Relaxed structures from a DFT study of Mn on In's site in InAl7N8 (Cm)

They can include metastable forms and reference structures, such as a clean host or a free molecule. Learned potentials proposed many of the starting structures, and made any amorphous part.

A periodic cell (Al28In3MnN32, charge +4), relaxed in r2SCAN with forces of up to 0.29 eV/Å left:
64
Lattice="-5.0701 6.3149 5.4776 5.0701 6.3149 -5.4776 -5.1002 6.3149 -5.4806" pbc="T T T"
Al 0.005 11.079 -8.143
N -0.715 9.511 -7.471
Al -2.6 9.493 -7.324
Al -2.531 12.63 -7.3
N -0.607 12.63 -7.277
Al -2.6 15.767 -7.325
Mn -5.084 6.309 -5.466
N -3.342 6.317 -5.472
Al -0.073 6.315 -5.465
N 1.861 6.314 -5.453
N 2.129 9.444 -5.459
N -3.16 9.488 -5.465
In -0.016 9.484 -5.484
In -5.098 12.629 -5.473
N -2.985 12.63 -5.474
N -3.161 15.772 -5.466
N -5.636 7.734 -4.638
N -5.64 17.52 -4.633
N -0.732 7.773 -4.499
Al 2.455 7.854 -4.547
Al -2.584 7.974 -4.487
N -5.738 10.89 -4.466
Al -2.543 11.078 -4.51
Al -2.543 14.182 -4.511
N -5.738 14.368 -4.466
N -0.656 11.18 -4.406
N -3.189 4.72 -2.71
Al -0.026 4.775 -2.747
N 1.915 4.76 -2.747
Al -5.065 7.864 -2.667
N -3.189 7.911 -2.71
Al -0.025 7.855 -2.747
N 1.917 7.87 -2.748
Al -5.102 11.023 -2.721
Al 0.036 10.989 -2.707
N -3.162 11.054 -2.694
Al -5.102 14.237 -2.721
N -3.162 14.206 -2.695
N -0.703 6.315 -1.956
N -5.784 9.433 -1.995
Al -7.61 12.63 -1.919
Al -2.502 3.148 -1.82
N -0.583 3.175 -1.823
Al -2.582 6.316 -1.815
Al -2.501 9.482 -1.82
N -0.582 9.455 -1.823
N -5.715 12.63 -1.816
Al -2.697 12.63 -1.785
N -0.576 12.63 -1.616
Al 0.031 3.2 -0.036
N -3.131 6.315 0.033
Al 0.03 9.43 -0.035
In -5.087 9.461 -0.006
N -2.943 9.501 0.017
Al -5.077 6.315 0.068
Al -2.52 4.727 0.943
Al -2.52 7.904 0.944
Al -2.616 11.089 0.932
Al -7.657 10.971 0.99
N -5.804 11.172 0.979
N -5.727 7.765 1.07
N -3.158 4.742 2.768
N -3.158 7.888 2.768
Al -5.034 7.956 2.77

A periodic cell (Al28In3MnN32, charge +4, atomic moments summing to 3.4 μB), relaxed in r2SCAN with forces of up to 0.12 eV/Å left:
64
Lattice="-5.0701 6.3149 5.4776 5.0701 6.3149 -5.4776 -5.1002 6.3149 -5.4806" pbc="T T T"
Mn -0.032 12.63 -10.943
Al -0.005 11.076 -8.191
N -0.714 9.509 -7.463
Al -2.608 9.487 -7.324
Al -2.533 12.63 -7.331
N -0.602 12.63 -7.275
Al -2.608 15.773 -7.324
N -3.275 6.315 -5.472
N 1.88 6.315 -5.452
Al -5.077 9.464 -5.505
N -3.152 9.481 -5.466
In -0.013 9.486 -5.496
N 2.116 9.457 -5.455
N -2.963 12.63 -5.464
N -3.152 15.778 -5.466
N -5.662 7.797 -4.597
N -5.662 17.463 -4.597
N -0.736 7.759 -4.492
Al -2.624 7.919 -4.511
Al 2.51 7.855 -4.546
N -5.72 10.89 -4.475
Al -2.579 11.036 -4.493
Al -2.579 14.223 -4.493
N -5.72 14.369 -4.475
N -0.675 11.202 -4.408
N -3.182 4.725 -2.704
Al -0.014 4.756 -2.739
N 1.916 4.756 -2.744
Al -5.075 7.868 -2.713
N -3.182 7.905 -2.704
Al -0.014 7.874 -2.739
N 1.916 7.874 -2.744
Al -5.1 11.03 -2.714
N -3.168 11.049 -2.688
Al 0.022 11.039 -2.664
Al -5.1 14.229 -2.714
N -3.168 14.21 -2.688
N -0.689 6.315 -1.965
N -5.784 9.435 -1.986
Al -7.636 12.63 -1.865
Al -2.503 3.16 -1.824
N -0.58 3.17 -1.829
Al -2.588 6.315 -1.821
Al -2.503 9.47 -1.823
N -0.58 9.46 -1.829
N -5.719 12.63 -1.821
Al -2.632 12.63 -1.78
N -0.614 12.63 -1.692
Al -5.045 6.315 0.019
N -3.118 6.315 0.033
In -0.033 6.315 0.002
In -5.084 9.458 -0.018
N -2.954 9.487 0.022
Al 0.023 9.481 -0.024
Al -5.102 12.63 -0.017
Al -2.561 11.09 0.932
Al -2.522 4.73 0.96
Al -2.522 7.9 0.96
Al -7.694 11.025 0.966
N -5.806 11.185 0.986
N -5.745 7.742 1.07
N -3.16 4.743 2.76
Al -5.048 7.906 2.814
N -3.16 7.887 2.76

A periodic cell (Al28In3MnN32, charge +2, atomic moments summing to 1.9 μB), relaxed in r2SCAN with forces of up to 0.17 eV/Å left:
64
Lattice="-5.0701 6.3149 5.4776 5.0701 6.3149 -5.4776 -5.1002 6.3149 -5.4806" pbc="T T T"
Al -0.001 11.078 -8.178
N -0.717 9.509 -7.471
Al -2.606 9.492 -7.322
Al -2.524 12.63 -7.301
N -0.598 12.63 -7.277
Al -2.607 15.767 -7.323
Mn -5.101 6.316 -5.469
N -3.271 6.314 -5.469
Al -0.06 6.315 -5.458
N 1.873 6.315 -5.453
Al -5.08 9.481 -5.498
N -3.156 9.489 -5.464
In -0.015 9.485 -5.48
N 2.12 9.451 -5.462
In -5.096 12.629 -5.477
N -2.983 12.63 -5.474
Al -5.08 15.777 -5.499
N -3.157 15.771 -5.463
N -5.665 7.798 -4.595
Al 2.5 7.86 -4.55
N -5.663 17.461 -4.596
N -0.732 7.773 -4.5
Al -2.603 7.932 -4.51
N -5.738 10.895 -4.467
Al -2.543 11.069 -4.514
Al -2.543 14.19 -4.514
N -5.738 14.364 -4.467
N -0.659 11.181 -4.412
Al -0.026 4.768 -2.751
Al -0.028 7.862 -2.752
N -3.184 4.718 -2.708
N 1.914 4.762 -2.747
Al -5.072 7.866 -2.701
N -3.185 7.912 -2.707
N 1.912 7.868 -2.746
Al -5.101 11.027 -2.718
Al 0.021 11.023 -2.69
N -3.166 11.052 -2.696
Al -5.1 14.231 -2.718
N -3.165 14.208 -2.696
N -0.706 6.315 -1.962
N -5.788 9.435 -1.993
Al -7.635 12.629 -1.869
Al -2.498 3.156 -1.822
N -0.577 3.175 -1.825
Al -2.589 6.315 -1.818
Al -2.499 9.475 -1.822
N -0.578 9.455 -1.825
N -5.719 12.63 -1.811
Al -2.635 12.63 -1.784
N -0.613 12.629 -1.697
N -3.132 6.315 0.036
In -5.085 9.46 -0.003
N -2.949 9.494 0.016
Al -5.085 6.316 0.063
Al -2.569 11.085 0.927
Al -2.522 4.723 0.954
Al -2.522 7.906 0.954
Al -7.671 11.013 0.967
N -5.8 11.171 0.978
N -5.729 7.765 1.067
N -3.161 4.74 2.767
Al -5.048 7.922 2.788
N -3.16 7.889 2.767

A periodic cell (Al28In3MnN32, atomic moments summing to 3.7 μB), relaxed in r2SCAN with forces of up to 0.19 eV/Å left:
64
Lattice="-5.0701 6.3149 5.4776 5.0701 6.3149 -5.4776 -5.1002 6.3149 -5.4806" pbc="T T T"
Al -0.039 11.06 -8.222
N -0.724 9.486 -7.452
Al -2.616 9.48 -7.315
Al -2.519 12.629 -7.304
N -0.598 12.63 -7.28
Al -2.618 15.781 -7.312
Mn -5.09 6.336 -5.481
Al -0.039 6.321 -5.45
N 1.9 6.314 -5.455
N -3.117 6.364 -5.489
Al -5.096 9.45 -5.457
N -3.157 9.489 -5.459
In 0.005 9.471 -5.488
N 2.132 9.451 -5.463
In -5.094 12.628 -5.482
N -2.982 12.635 -5.473
N -3.173 15.793 -5.457
Al -0.029 12.625 -5.43
N -0.693 7.782 -4.479
N -5.673 7.899 -4.494
Al -2.579 7.906 -4.528
Al 2.565 7.86 -4.531
N -5.742 10.917 -4.467
Al -2.543 11.06 -4.522
N -0.66 11.158 -4.454
Al -2.551 14.209 -4.521
N -5.748 14.337 -4.469
N -5.744 17.352 -4.52
N -3.193 4.72 -2.712
Al -0.028 4.753 -2.736
N 1.897 4.757 -2.728
Al -5.086 7.889 -2.715
N -3.18 7.914 -2.705
Al -0.022 7.869 -2.735
N 1.907 7.871 -2.728
Al -5.102 11.031 -2.718
N -3.178 11.038 -2.709
Al -0.006 11.056 -2.705
Al -5.102 14.225 -2.721
N -3.174 14.211 -2.705
N -0.714 6.31 -1.96
N -5.797 9.457 -1.965
N -0.656 12.599 -1.867
Al -2.498 3.154 -1.828
N -0.578 3.154 -1.819
Al -2.602 6.314 -1.826
Al -2.5 9.472 -1.823
N -0.58 9.46 -1.823
Al -7.627 12.639 -1.832
N -5.696 12.629 -1.815
Al -2.575 12.617 -1.805
N -3.142 6.31 0.031
In -5.088 9.472 0.007
N -2.968 9.48 0.01
Al -0.026 9.502 0.022
Al -7.674 11.075 0.942
Al -2.525 11.067 0.94
Al -2.522 4.724 0.959
N -5.739 7.773 1.032
Al -2.531 7.902 0.955
N -5.784 11.177 0.996
N -3.164 4.746 2.762
Al -5.077 7.861 2.782
N -3.168 7.887 2.757

A periodic cell (Al28In3MnN32, charge -2, atomic moments summing to 3.9 μB), relaxed in r2SCAN with forces of up to 0.18 eV/Å left:
64
Lattice="-5.0701 6.3149 5.4776 5.0701 6.3149 -5.4776 -5.1002 6.3149 -5.4806" pbc="T T T"
Al -0.048 11.048 -8.197
N -0.729 9.478 -7.399
Al -2.618 9.475 -7.295
Al -2.514 12.626 -7.296
N -0.596 12.63 -7.254
Al -2.618 15.787 -7.318
N -2.959 6.334 -5.472
Al -0.066 6.318 -5.455
N 1.868 6.313 -5.454
N 2.122 9.462 -5.476
N -2.972 12.623 -5.462
In -5.088 12.668 -5.481
N -3.115 15.762 -5.454
Al -5.118 9.42 -5.443
N -3.157 9.483 -5.444
In 0.006 9.488 -5.434
Al -0.025 12.622 -5.401
Al 2.599 7.857 -4.552
N -0.683 7.781 -4.474
N -5.715 7.929 -4.514
Al -2.578 7.879 -4.534
N -5.733 10.941 -4.496
Al -2.525 11.053 -4.498
Al -2.537 14.203 -4.517
N -5.734 14.388 -4.499
N -0.642 11.168 -4.387
N -5.803 17.295 -4.401
Al -5.115 7.876 -2.774
N -3.192 4.717 -2.714
Al -0.027 4.749 -2.727
N 1.883 4.754 -2.698
N -3.203 7.899 -2.715
Al -0.024 7.861 -2.739
N 1.906 7.864 -2.725
Al -5.114 11.033 -2.741
N -3.201 11.034 -2.707
N -3.206 14.236 -2.72
Al -5.117 14.251 -2.742
Al 0.009 11.094 -2.537
N -0.72 6.304 -1.959
N -5.799 9.459 -1.987
N -0.773 12.694 -1.951
N -0.633 9.403 -1.854
Al -2.504 3.155 -1.833
N -0.585 3.17 -1.821
Al -2.61 6.315 -1.836
Al -2.521 9.457 -1.832
Al -7.619 12.621 -1.809
N -5.677 12.636 -1.844
Al -2.608 12.642 -1.81
Mn 0.088 12.427 -0.126
N -3.135 6.322 0.026
In -5.095 9.47 -0.022
N -2.985 9.485 0.004
Al 0.011 9.648 -0.031
Al -2.512 4.728 0.943
Al -7.653 11.072 0.921
N -5.726 7.789 1.019
Al -2.514 7.923 0.952
Al -2.53 11.074 0.955
N -5.752 11.158 1.008
N -3.127 4.747 2.731
Al -5.097 7.873 2.783
N -3.168 7.886 2.76

A periodic cell (Al28In3MnN32, charge -1, atomic moments summing to 4.5 μB), relaxed in r2SCAN with forces of up to 0.18 eV/Å left:
64
Lattice="-5.0701 6.3149 5.4776 5.0701 6.3149 -5.4776 -5.1002 6.3149 -5.4806" pbc="T T T"
Al -0.035 11.046 -8.227
N -0.73 9.476 -7.439
Al -2.62 9.474 -7.31
Al -2.514 12.63 -7.308
N -0.596 12.63 -7.287
Al -2.621 15.785 -7.31
N -2.995 6.314 -5.473
N 1.891 6.314 -5.453
N -3.164 9.477 -5.455
In -0.003 9.473 -5.479
N 2.11 9.469 -5.47
In -5.09 12.629 -5.487
N -2.978 12.629 -5.474
N -3.165 15.781 -5.455
Al -0.048 6.314 -5.443
Al -5.122 9.443 -5.443
Al -0.034 12.629 -5.436
Al -5.122 15.818 -5.444
N -0.683 7.786 -4.469
Al -2.576 7.875 -4.537
Al 2.57 7.875 -4.539
N -5.737 7.973 -4.486
N -5.751 10.937 -4.469
Al -2.547 11.051 -4.522
N -0.666 11.162 -4.458
Al -2.547 14.208 -4.522
N -5.75 14.322 -4.471
N -5.737 17.287 -4.485
Al -5.106 7.898 -2.751
N -3.186 4.717 -2.711
Al -0.019 4.751 -2.73
N 1.902 4.756 -2.72
N -3.187 7.912 -2.71
Al -0.019 7.879 -2.731
N 1.901 7.873 -2.72
Al -5.105 11.034 -2.722
N -3.186 11.035 -2.712
Al -0.023 11.087 -2.692
Al -5.104 14.225 -2.724
N -3.185 14.225 -2.712
N -0.715 6.315 -1.962
N -5.801 9.467 -1.962
N -0.711 12.63 -1.924
Al -2.5 3.159 -1.827
N -0.581 3.163 -1.819
Al -2.607 6.315 -1.832
Al -2.502 9.471 -1.827
N -0.582 9.467 -1.819
Al -7.615 12.629 -1.807
N -5.679 12.63 -1.822
Al -2.579 12.63 -1.808
N -3.147 6.316 0.027
In -5.075 9.473 -0.003
N -2.961 9.477 0.007
Mn -10.133 12.63 -0.012
Al -7.645 11.068 0.94
Al -2.499 11.07 0.939
Al -2.531 4.73 0.959
N -5.736 7.782 1.019
Al -2.531 7.901 0.959
N -5.752 11.158 1.01
N -3.171 4.75 2.762
Al -5.092 7.858 2.785
N -3.171 7.879 2.763

A periodic cell (Al28In3MnN32, charge +1, atomic moments summing to 2.8 μB), relaxed in r2SCAN with forces of up to 0.17 eV/Å left:
64
Lattice="-5.0701 6.3149 5.4776 5.0701 6.3149 -5.4776 -5.1002 6.3149 -5.4806" pbc="T T T"
Al -0.013 11.07 -8.185
N -0.721 9.498 -7.458
Al -2.612 9.484 -7.319
Al -2.52 12.63 -7.299
N -0.596 12.63 -7.272
Al -2.612 15.775 -7.319
N -3.232 6.315 -5.47
Al -0.047 6.314 -5.455
N 1.896 6.315 -5.458
N 2.129 9.445 -5.46
Al -5.093 9.457 -5.479
N -3.162 9.479 -5.461
In -0.006 9.471 -5.48
In -5.096 12.629 -5.475
N -2.985 12.63 -5.472
Al -5.093 15.803 -5.478
N -3.162 15.781 -5.461
Al -0.023 12.63 -5.423
N -5.669 7.83 -4.529
N -0.721 7.769 -4.487
Al -2.604 7.909 -4.515
Al 2.541 7.857 -4.537
N -5.741 10.901 -4.469
Al -2.547 11.06 -4.521
Al -2.547 14.199 -4.521
N -5.741 14.357 -4.47
N -5.67 17.43 -4.529
N -0.663 11.165 -4.444
N -3.184 4.718 -2.7
Al -0.027 4.761 -2.738
N 1.908 4.761 -2.738
Al -5.083 7.874 -2.707
N -3.183 7.912 -2.7
Al -0.026 7.869 -2.738
N 1.909 7.869 -2.738
Al -5.105 11.031 -2.719
N -3.174 11.048 -2.703
Al 0.006 11.055 -2.71
Al -5.106 14.228 -2.719
N -3.174 14.212 -2.704
N -0.708 6.315 -1.956
N -5.79 9.446 -1.98
Al -2.496 3.151 -1.824
N -0.577 3.161 -1.824
Al -2.592 6.315 -1.816
Al -2.496 9.479 -1.824
N -0.576 9.47 -1.824
Al -7.651 12.63 -1.845
N -5.722 12.63 -1.81
Al -2.593 12.63 -1.807
N -0.63 12.63 -1.833
N -3.135 6.315 0.037
In -5.077 9.474 -0.003
N -2.942 9.499 0.018
Mn -0.021 12.63 -0.014
Al -2.53 11.087 0.942
Al -2.524 4.722 0.956
N -5.733 7.78 1.033
Al -2.524 7.908 0.957
Al -7.674 11.036 0.962
N -5.792 11.175 0.991
N -3.163 4.741 2.76
Al -5.065 7.89 2.768
N -3.164 7.889 2.76

A periodic cell (Al28In3MnN32, charge +3, atomic moments summing to 1.2 μB), relaxed in r2SCAN:
64
Lattice="-5.0701 6.3149 5.4776 5.0701 6.3149 -5.4776 -5.1002 6.3149 -5.4806" pbc="T T T"
Mn -0.035 12.63 -10.943
Al -0.004 11.079 -8.19
N -0.717 9.509 -7.467
Al -2.605 9.492 -7.323
Al -2.523 12.63 -7.304
N -0.596 12.63 -7.283
Al -2.605 15.768 -7.323
N -3.282 6.315 -5.466
N 1.883 6.315 -5.455
N 2.112 9.448 -5.461
Al -5.08 9.479 -5.497
N -3.153 9.487 -5.462
In -0.012 9.487 -5.492
In -5.102 12.63 -5.478
N -2.985 12.63 -5.474
Al -5.08 15.78 -5.497
N -3.153 15.773 -5.462
N -5.66 7.798 -4.604
N -5.66 17.462 -4.604
N -0.735 7.762 -4.493
Al -2.618 7.927 -4.508
Al 2.509 7.858 -4.544
N -5.74 10.892 -4.47
Al -2.565 11.07 -4.508
Al -2.565 14.189 -4.508
N -5.74 14.367 -4.47
N -0.668 11.194 -4.401
N -3.189 4.718 -2.708
Al -0.015 4.765 -2.738
N 1.915 4.76 -2.745
Al -5.074 7.865 -2.713
N -3.189 7.912 -2.708
Al -0.015 7.864 -2.738
N 1.915 7.869 -2.745
Al -5.099 11.028 -2.724
Al 0.03 11.032 -2.672
N -3.169 11.052 -2.693
Al -5.1 14.232 -2.724
N -3.169 14.208 -2.693
N -0.705 6.315 -1.967
N -5.787 9.435 -1.99
Al -7.631 12.63 -1.863
Al -2.501 3.155 -1.824
N -0.578 3.171 -1.826
Al -2.586 6.315 -1.823
Al -2.501 9.475 -1.824
N -0.578 9.458 -1.826
N -5.717 12.63 -1.817
Al -2.631 12.63 -1.788
N -0.613 12.63 -1.685
Al -5.059 6.315 0.027
N -3.127 6.315 0.032
In -5.082 9.457 -0.015
N -2.958 9.497 0.017
Al -5.106 12.63 -0.012
Al -2.561 11.086 0.933
Al -2.52 4.723 0.958
Al -2.52 7.907 0.958
Al -7.688 11.018 0.97
N -5.805 11.182 0.984
N -5.738 7.75 1.077
N -3.159 4.743 2.77
Al -5.04 7.913 2.806
N -3.159 7.887 2.77

A periodic cell (Al56In7MnN64, charge +2, atomic moments summing to 1.9 μB), relaxed in r2SCAN:
128
Lattice="-10.1702 -6.3149 -0.003 10.1702 -6.3149 0.003 0.0301 -6.3149 10.9582" pbc="T T T"
In -5.085 -9.46 -0.001
N -2.952 -9.492 0.008
N 1.916 -9.47 0.013
N -8.369 -6.314 0.004
Al -5.115 -6.316 0.025
N -3.167 -6.315 0.019
Al 5.018 -6.315 0.028
N 6.972 -6.315 0.021
Mn 10.144 -6.315 0.008
In -5.084 -3.17 -0.002
N 1.916 -3.159 0.014
N -2.951 -3.137 0.009
N -0.584 -11.152 0.883
Al -2.583 -11.085 0.93
Al -2.536 -7.901 0.947
Al 7.587 -7.858 0.934
Al -2.535 -4.729 0.947
N -0.584 -1.477 0.882
Al 2.486 -11.021 0.964
N -0.655 -8.043 1
Al -7.684 -7.923 0.962
Al 2.541 -7.886 0.953
N -5.812 -7.762 0.988
N 4.418 -7.789 1.008
N -5.812 -4.868 0.986
N 4.418 -4.841 1.009
Al 2.541 -4.743 0.953
N -0.654 -4.588 0.999
N -3.165 -11.074 2.738
Al -5.115 -7.871 2.738
N -3.193 -7.878 2.741
Al -0.004 -7.915 2.745
Al 5.072 -7.874 2.749
N 7.006 -7.871 2.741
Al -5.115 -4.759 2.738
N -3.193 -4.752 2.74
Al 5.072 -4.756 2.75
Al -0.004 -4.715 2.745
Al 0.006 -14.189 2.771
Al 0.005 -11.07 2.77
N 1.895 -11.033 2.761
N -8.276 -7.911 2.758
N 1.904 -7.911 2.757
N 1.905 -4.719 2.757
N -0.715 -9.496 3.476
N -5.803 -6.315 3.512
N 4.376 -6.315 3.515
N -0.715 -3.133 3.475
N -5.66 -9.472 3.648
Al -2.611 -9.471 3.636
Al 7.559 -9.473 3.639
Al -2.511 -6.315 3.642
Al 2.485 -6.316 3.649
Al -2.504 -12.63 3.654
N -0.583 -12.63 3.659
Al 2.49 -12.63 3.658
Al -7.581 -9.481 3.651
Al 2.589 -9.463 3.655
N 4.51 -9.473 3.651
N -0.583 -6.315 3.654
N -2.962 -12.63 5.478
Al -0.013 -12.629 5.518
N 1.936 -12.629 5.498
N -8.054 -9.471 5.476
Al -5.092 -9.467 5.504
N -3.134 -9.469 5.496
In 0.002 -9.462 5.462
N 2.117 -9.473 5.479
Al 5.078 -9.478 5.507
N 7.036 -9.475 5.499
In -5.066 -6.315 5.464
N -2.952 -6.315 5.476
Al -0.005 -6.315 5.516
N 1.94 -6.315 5.502
In 5.097 -6.315 5.474
In 0.002 -3.167 5.462
Al -2.53 -14.205 6.429
Al 2.562 -14.209 6.427
Al -2.531 -11.054 6.43
Al 2.562 -11.051 6.427
Al 7.645 -11.058 6.433
Al -7.609 -11.046 6.416
Al -2.525 -7.886 6.43
Al 2.561 -7.899 6.419
N -0.65 -14.102 6.482
N -0.65 -11.157 6.482
N -5.734 -10.933 6.484
N 4.443 -10.939 6.489
N -5.727 -8.006 6.485
N 4.437 -8.012 6.488
N -0.641 -7.763 6.531
N -0.642 -4.866 6.531
N -3.18 -14.224 8.242
Al 0.006 -14.183 8.221
N 1.919 -14.191 8.235
Al 5.093 -14.22 8.228
N -8.247 -11.06 8.237
Al 0.006 -11.076 8.22
N 1.919 -11.069 8.235
Al -5.099 -11.033 8.23
N -3.181 -11.035 8.243
Al 5.093 -11.039 8.229
N -3.141 -7.897 8.249
N 1.923 -7.885 8.24
Al 5.072 -7.912 8.233
Al 0.035 -17.342 8.256
N 7.029 -11.047 8.252
Al 0.035 -7.917 8.256
N -0.696 -12.63 8.997
N -5.769 -9.464 8.999
N 4.401 -9.48 9.003
Al -2.485 -15.781 9.123
N -0.565 -15.78 9.134
Al 2.518 -15.773 9.12
Al -7.615 -12.63 9.092
Al -2.583 -12.63 9.121
Al 2.604 -12.63 9.12
N 4.526 -12.63 9.136
Al -2.485 -9.479 9.123
N -0.564 -9.479 9.134
Al 2.517 -9.487 9.12
N -5.702 -12.63 9.16
Al 7.548 -12.629 9.166
N -0.596 -6.314 9.255
Al 0.025 -15.786 10.94
Al 0.025 -9.474 10.94
In 0.027 -12.63 10.953
N 2.141 -12.63 10.956

A periodic cell (Al56In7MnN64, atomic moments summing to 3.7 μB), relaxed in r2SCAN with forces of up to 0.13 eV/Å left:
128
Lattice="-10.1702 -6.3149 -0.003 10.1702 -6.3149 0.003 0.0301 -6.3149 10.9582" pbc="T T T"
In -5.076 -9.458 0.009
N -2.954 -9.484 0.015
Al -0.014 -9.495 0.03
N 1.93 -9.457 0.022
Al -5.118 -6.313 0.031
N -3.168 -6.318 0.027
In 0.003 -6.314 0.003
N 2.116 -6.309 0.006
Al 5.066 -6.311 0.036
N 7.019 -6.314 0.028
In -5.081 -3.164 0.005
N -2.963 -3.154 0.009
N 1.919 -3.156 0.02
Al -0.034 -3.127 0.029
Al -7.695 -7.882 0.943
Al -2.506 -11.071 0.952
N -0.593 -11.022 0.983
Al 2.488 -11.044 0.95
N -0.655 -8.02 1.011
Al -2.531 -7.9 0.956
Al 2.548 -7.884 0.956
Al 7.66 -7.882 0.951
N -5.801 -7.763 0.998
N 4.429 -7.778 1.015
N -5.791 -4.86 1.002
N 4.426 -4.843 1.014
Al -2.535 -4.733 0.955
Al 2.545 -4.731 0.955
N -0.659 -4.611 1.011
N -0.63 -1.612 0.969
Al 5.06 -11.072 2.748
Al -5.114 -7.87 2.742
Al 10.151 -7.89 2.737
N -3.166 -11.071 2.755
Al -0.007 -11.05 2.752
N 1.905 -11.03 2.772
N -8.273 -7.908 2.762
N -3.191 -7.876 2.754
Al -0.006 -7.914 2.754
N 1.908 -7.908 2.764
Al 5.084 -7.872 2.755
N 7.002 -7.875 2.76
N -3.189 -4.755 2.756
Al 5.082 -4.753 2.753
Al -0.009 -4.714 2.752
N 1.905 -4.718 2.763
N -0.709 -9.478 3.514
N -5.801 -6.314 3.521
N 4.381 -6.312 3.522
N -0.709 -3.15 3.512
Al -7.582 -9.471 3.647
Al -2.599 -9.471 3.647
Al 7.572 -9.474 3.65
Al -2.497 -6.316 3.648
Al -2.492 -12.631 3.658
N -0.575 -12.629 3.675
Al 2.481 -12.629 3.657
N -5.657 -9.47 3.657
Al 2.592 -9.469 3.655
N 4.516 -9.471 3.662
N -0.573 -6.314 3.663
Al 2.49 -6.313 3.652
In -5.065 -12.631 5.477
N -2.954 -12.633 5.487
Al -0.009 -12.633 5.52
N 1.944 -12.629 5.509
N -8.039 -9.47 5.478
Al -5.091 -9.47 5.512
N -3.138 -9.472 5.504
In 0.018 -9.473 5.475
N 2.133 -9.474 5.485
Al 5.082 -9.476 5.517
N 7.035 -9.478 5.508
In -5.06 -6.315 5.472
N -2.947 -6.317 5.482
Al -0.005 -6.317 5.521
N 1.947 -6.315 5.505
In 0.016 -3.164 5.473
Al -2.524 -14.21 6.438
Al 2.565 -14.21 6.435
Al -2.525 -11.056 6.437
Al 7.658 -11.058 6.442
Al -7.607 -11.045 6.428
Al 2.568 -11.049 6.437
Al -2.513 -7.892 6.437
Al 2.565 -7.898 6.434
N -0.645 -14.102 6.496
N -0.646 -11.165 6.496
N -5.728 -10.936 6.491
N 4.45 -10.94 6.5
N -5.723 -8.006 6.495
N 4.444 -8.01 6.496
N -0.635 -7.779 6.51
N -0.635 -4.857 6.514
N -3.17 -14.229 8.248
Al 0.009 -14.192 8.238
N 1.924 -14.187 8.241
N -8.241 -11.056 8.233
Al 0.007 -11.074 8.238
N 1.924 -11.071 8.242
Al -5.091 -11.036 8.239
N -3.172 -11.04 8.245
Al 5.108 -11.038 8.243
Al -5.067 -7.908 8.237
N -3.144 -7.906 8.249
N 1.93 -7.887 8.239
Al 5.08 -7.911 8.244
Al 0.021 -17.39 8.266
N 7.033 -11.048 8.254
Al 0.02 -7.885 8.26
N -0.697 -12.634 9.005
N -5.772 -9.467 9.003
N 4.401 -9.479 9.01
Al -2.472 -15.789 9.136
N -0.556 -15.787 9.146
Al 2.509 -15.777 9.13
Al -7.614 -12.624 9.127
Al -2.584 -12.634 9.133
Al 2.611 -12.629 9.134
N 4.533 -12.63 9.146
Al -2.477 -9.479 9.132
N -0.56 -9.484 9.14
Al 2.51 -9.479 9.133
N -0.614 -6.334 9.097
N -5.681 -12.63 9.155
Al 7.63 -12.639 9.156
Mn 0.02 -18.923 10.949
N -8.217 -12.601 10.945
